Formula; Case; Method; Remark; Result
α-cristobalite SiO₂(101) with a single-silanol density of 4.9 nm⁻²; "band of the rock of CH3 bonded to N (mixed with the antisymmetric deformation of CH3 bonded to N; the highest in wavenumber of 3 such; 2 modes per cell) at the reacting site after the step O-SiMe3* + ZrCp(NMe2)3 → O-Zr(C5H5)(NMe2)2* + SiMe3(NMe2) (earlier: SiMe3(NMe2) binds at O-H and loses NMe2 as HNMe2), in-plane cell area of 1.6 nm²"; r²SCAN+rVV10; "such values missed their lab check in r2SCAN+rVV10; the product may have lower forms"; "minimum harmonic wavenumber among the band's modes 1257 1/cm; ω_harm (highest mode of the band) 1280 1/cm"
clean Ru(0001) surface; band of the Ru-F stretch of F bonded to Ru and W (2 modes per cell) at the reacting site after the step WF4* → WF3* + F* (earlier: WF6 dissociates at its bond to F, then the fragment gives F to the face), in-plane cell area of 1.0 nm²; r²SCAN+rVV10; "such values missed their lab check in r2SCAN+rVV10; the product may have lower forms"; "minimum harmonic wavenumber among the band's modes 329 1/cm; ω_harm (highest mode of the band) 342 1/cm"
hydroxylated monoclinic HfO₂(-111) with terminal and bridging OH densities of 2.3 and 2.3 nm⁻² respectively; "band of the bend of OH bonded to two Hf (the lower in wavenumber of 2 such; 3 modes per cell) at the reacting site before the step O-H* + TaCl5 → O-TaCl4* + HCl, in-plane cell area of 1.3 nm²"; r²SCAN+rVV10; such values missed their lab check in r2SCAN+rVV10; "minimum harmonic wavenumber among the band's modes 923 1/cm; ω_harm (highest mode of the band) 944 1/cm"
sphalerite-type ZnS(110) with a 2:1 mix of molecular and dissociated (SH + H) H₂S, totaling one molecule per surface Zn; band of the umbrella of CH3 bonded to Si (3 modes per cell) at the reacting site after the step S-H* + SiMe3(NMe2) → S-SiMe3* + HNMe2, in-plane cell area of 1.2 nm²; r²SCAN+rVV10; the product may have lower forms; "minimum harmonic wavenumber among the band's modes 1259 1/cm; ω_harm (highest mode of the band) 1272 1/cm; vibrational wavenumber (harmonic, probing field normal to the surface) 1267 1/cm; harmonic vibrational wavenumber for polarisation in the surface plane 1262 1/cm"
clean Ir(111) surface; band of the antisymmetric deformation of CH3 bonded to Si (6 modes per cell) at the reacting site before the step Cl* + SiMe3* → SiMe3Cl (earlier: SiMe3Cl dissociates at its bond to Cl), in-plane cell area of 1.0 nm²; r²SCAN+rVV10; such values missed their lab check in r2SCAN+rVV10; "minimum harmonic wavenumber among the band's modes 1410 1/cm; ω_harm (highest mode of the band) 1430 1/cm"
H-passivated Si(100)-2×1 surface made up of H–Si–Si–H dimers; "band of the skeletal bend at CH bonded to two C (mixed with the C-C stretch of CH bonded to two C; 2 modes per cell) at the reacting site after the step Si-H* + SiPh(OMe)3 → Si-SiPh(OMe)2* + MeOH, in-plane cell area of 1.2 nm²"; r²SCAN+rVV10; the product may have lower forms; "minimum harmonic wavenumber among the band's modes 1018 1/cm; ω_harm (highest mode of the band) 1051 1/cm"
clean Mo(110) surface; band of the W-F stretch of F bonded to Mo and W (2 modes per cell) at the reacting site before the step WF5* → WF4* + F* (earlier: WF6 dissociates at its bond to F), in-plane cell area of 1.1 nm²; r²SCAN+rVV10; such values missed their lab check in r2SCAN+rVV10; "minimum harmonic wavenumber among the band's modes 499 1/cm; ω_harm (highest mode of the band) 517 1/cm"
clean (110) surface of AlAs; "band of the C-C stretch of CH3 bonded to C (mixed with the rock of CH3 bonded to C; the higher in wavenumber of 2 such; 2 modes per cell) at the reacting site after the step AsH2C(CH3)3(g) → AsHC(CH3)3* + H* (at two bonded surface atoms (bare Al and bare As)), in-plane cell area of 1.4 nm²"; r²SCAN+rVV10; the product may have lower forms; "minimum harmonic wavenumber among the band's modes 1226 1/cm; ω_harm (highest mode of the band) 1236 1/cm"
amorphous InGaZnO₄ surface with 6.9 OH groups per nm²; band of the antisymmetric deformation of CH3 bonded to C (2 modes per cell) at the reacting site after the step O-H* + ZnEt2 → O-ZnEt* + C2H6, in-plane cell area of 1.2 nm²; r²SCAN+rVV10; "such values missed their lab check in r2SCAN+rVV10; one small patch, and a learned potential made the glass; noisy force constants; the product may have lower forms"; "minimum harmonic wavenumber among the band's modes 1479 1/cm; ω_harm (highest mode of the band) 1491 1/cm"
anatase TiO₂(001) covered with terminal (on-top) OH at 4.7 per nm²; "band of the bend of OH bonded to Ti (mixed with the Ti-O stretch of OH bonded to Ti; the 2nd highest in wavenumber of 4 such; 2 modes per cell), in-plane cell area of 1.3 nm²"; r²SCAN+rVV10; "such values missed their lab check in r2SCAN+rVV10; the real surface's full reconstruction is left out"; "minimum harmonic wavenumber among the band's modes 864 1/cm; ω_harm (highest mode of the band) 890 1/cm"
GaAs(110) with all Ga on-top sites singly occupied by OH and all As on-top sites by H; band of the Ga-O stretch of OH bonded to Ga (5 modes per cell) at the reacting site before the step O-H* + MoO2Cl2 → O-MoO2Cl* + HCl, in-plane cell area of 1.4 nm²; r²SCAN+rVV10; -; "minimum harmonic wavenumber among the band's modes 618 1/cm; ω_harm (highest mode of the band) 630 1/cm"
hydroxylated α-Al₂O₃(0001) (15.3 bridging OH/nm²); "band of the bend of OH bonded to two Al (the higher in wavenumber of 2 such; 2 modes per cell) at the reacting site before the step O-SiMe3* + TiCl4 → O-TiCl3* + SiMe3Cl (earlier: SiMe3(NMe2) binds at O-H and loses NMe2 as HNMe2), in-plane cell area of 1.4 nm²"; r²SCAN+rVV10; such values missed their lab check in r2SCAN+rVV10; "minimum harmonic wavenumber among the band's modes 949 1/cm; ω_harm (highest mode of the band) 967 1/cm"
β-Si₃N₄(0001) with NH₂ and NH coverages of 6.0 and 6.0 nm⁻²; "band of the antisymmetric Si-N stretch of NH2 bonded to two Si (mixed with the bend of NH bonded to two Si; 2 modes per cell) at the reacting site after the step N-MoF5* + NH3 → N-MoF4(NH2)* + HF (earlier: MoF6 binds at N-H and loses F as HF; one surface proton had also moved), in-plane cell area of 1.5 nm²"; r²SCAN+rVV10; "such values missed their lab check in r2SCAN+rVV10; the product may have lower forms; less sure, as it couples to atoms that were held"; "minimum harmonic wavenumber among the band's modes 723 1/cm; ω_harm (highest mode of the band) 736 1/cm; vibrational wavenumber (harmonic, probing field normal to the surface) 726 1/cm; harmonic vibrational wavenumber for polarisation in the surface plane 735 1/cm"
GaN(10-10) with all Ga on-top sites singly occupied by NH₂ and all N on-top sites by H; "band of the antisymmetric Ga-N stretch of NH bonded to three Ga (mixed with the Ga-N stretch of NH2 bonded to Ga; 11 modes per cell), in-plane cell area of 1.0 nm²"; r²SCAN+rVV10; less sure, as it couples to atoms that were held; "minimum harmonic wavenumber among the band's modes 565 1/cm; ω_harm (highest mode of the band) 622 1/cm"
clean β-Ga₂O₃(010) surface; "band of the antisymmetric deformation of CH3 bonded to Si (mixed with the umbrella of CH3 bonded to N; 6 modes per cell) at the reacting site after the step SiMe3(NMe2) → SiMe3* + NMe2*, in-plane cell area of 1.4 nm²"; r²SCAN+rVV10; "such values missed their lab check in r2SCAN+rVV10; the product may have lower forms"; "minimum harmonic wavenumber among the band's modes 1423 1/cm; ω_harm (highest mode of the band) 1471 1/cm"